DFT results

BaSrTi2O6 (P4/mmm) by PBE (remark: doubtful) → harmonic mean of the directional hole effective masses 1.194 m_e